Calculated properties

| Crystal | Space group | Case | Theory | Share of the lattice thermal conductivity that is tunnelling between modes at 300 K by the Boltzmann equation in r2SCAN, with one element's mass changed [%] | Share of the heat-carrying phonons' scattering that is by four-phonon collisions at 300 K by the Boltzmann equation in r2SCAN, with one element's mass changed [%] | Free path beyond which half of the heat is carried at 300 K by the Boltzmann equation in r2SCAN, with one element's mass changed [nm] | Lattice thermal conductivity along a at 300 K by the Boltzmann equation in r2SCAN, with one element's mass changed [W/(m K)] | Lattice thermal conductivity along b at 300 K by the Boltzmann equation in r2SCAN, with one element's mass changed [W/(m K)] | Lattice thermal conductivity along c at 300 K by the Boltzmann equation in r2SCAN, with one element's mass changed [W/(m K)] |
|---|---|---|---|---|---|---|---|---|---|
| In₃S₃Tl | Pnnm | temperature: 300, mass of: Tl, mass: 115.0 | Boltzmann equation in r²SCAN, with Tl's mass set to 115 | 10.61 | 12.9 | 26.8 | 0.58 | 1.01 | 2.05 |
| AuS | C2/m | temperature: 300, mass of: S, mass: 79.0 | Boltzmann equation in r²SCAN+rVV10, with S's mass set to 79 | 0.28 | 13.5 | 46.0 | 2.40 | 22.36 | 8.66 |